Simulation summary

- Cs5TaCu2P4 (P21/c): r²SCAN ΔHf -0.50 eV/atom
- AgAuTe2 (P-3m1): r2SCAN+rVV10 ΔHf 0.05 eV/atom
- SrAuSi (P-6m2): BEEF-vdW ΔHf -0.60 eV/atom
- SrTeBr (P4/nmm): r2SCAN+rVV10 ΔHf -1.80 eV/atom
- AgCdAsO4 (Fdd2): r²SCAN ΔHf -1.19 eV/atom
- Tc6RuRh (Amm2): r²SCAN ΔHf -0.09 eV/atom
- ordered In0.5Ga0.5Se0.5S0.5 (P63mc): rev-vdW-DF2 ΔHf -0.55 eV/atom
- VCoB (Pnma): r²SCAN ΔHf -0.51 eV/atom
- (NF4)(HF2) (I-4m2): r²SCAN ΔHf -0.66 eV/atom
- Ta2Te3 (C2/m): rev-vdW-DF2 ΔHf -0.33 eV/atom
- KBr3 (R-3m): r2SCAN+rVV10 ΔHf -0.98 eV/atom
- CsBrF2 (P4/mmm): r2SCAN+rVV10 ΔHf -1.90 eV/atom
- NiCuBe2 (Fm-3m): r²SCAN ΔHf -0.26 eV/atom
- ZrTaN3 (C2/m): r²SCAN ΔHf -1.35 eV/atom
- LiAu2Bi (Cmcm): r²SCAN ΔHf -0.27 eV/atom
- AlPCl8 (F-43m): r2SCAN+D4 ΔHf -1.25 eV/atom
- MgPd2Sn (I4/mmm): r²SCAN ΔHf -0.65 eV/atom
- HoGa3(BO3)4 (R32): r²SCAN ΔHf -2.60 eV/atom
- Hg(OH)F (P212121): r²SCAN ΔHf -1.14 eV/atom
- LiRaF3 (P63/mmc): HSE06 ΔHf -3.55 eV/atom
- Ca3Pb (Pm-3m): r2SCAN+rVV10 ΔHf -0.49 eV/atom
- OsGa2Ge (P42/mnm): r²SCAN ΔHf -0.03 eV/atom
- elpasolite Cs2KAlF6: r2SCAN+rVV10 ΔHf -3.52 eV/atom
- Cs4PtH4 (I4/mmm): r²SCAN ΔHf -0.33 eV/atom
- Th2IrSi3 (Imm2): r²SCAN ΔHf -0.98 eV/atom
- Pd5AlI2 (I4/mmm): r2SCAN+rVV10 ΔHf -0.42 eV/atom
- Hg2GeTe4 (I-4): r2SCAN+rVV10 ΔHf -0.13 eV/atom
- BaTc2As2 (Amm2): r2SCAN+rVV10 ΔHf -0.67 eV/atom
- UMoB4 (P6/mmm): PBE ΔHf -0.54 eV/atom
- AcPtSi3 (I4mm): PBEsol ΔHf -0.87 eV/atom
- Ca2AuIn (P4/mmm): PBE ΔHf -0.63 eV/atom
- Ca2PdTiO6 (R3): r²SCAN ΔHf -2.49 eV/atom